Computed values

r2SCAN predicts that an O vacancy with added NH near the interface of amorphous Al2O3 on amorphous SiO2 (1.2 Å into the amorphous Al2O3 from interface 1) (remark: one site in one model; a nearby site is lower; a lower state of another sort isn't counted; includes a wider rearrangement of the stack; a lower structure may be missing; not checked against measurements) has a passivation reaction energy (negative if exothermic) exchanging atoms with N2 molecules and H2 molecules (Fermi level at mid-gap of amorphous Al2O3) of -2.24 eV and a passivation reaction energy (negative if exothermic) from NH3, releasing H2 (Fermi level at mid-gap of amorphous Al2O3) of -1.25 eV. r2SCAN predicts that a Ga dangling bond (backed by three N) with added NH2 near the interface of SiO2 on the polar faces of GaN (0.7 Å into the GaN from interface 1, the Ga face, (0001), of GaN against SiO2) (remark: one site in one model; the site was built around H, so may be tight; a lower structure may be missing; the passivant also bonds to other atoms; its depth differs with its charge; not checked against measurements) has a passivation reaction energy (negative if exothermic) exchanging atoms with N2 molecules and H2 molecules (Fermi level at mid-gap of GaN) of -1.49 eV and a passivation reaction energy (negative if exothermic) from NH3, releasing 1/2 H2 (Fermi level at mid-gap of GaN) of -0.50 eV.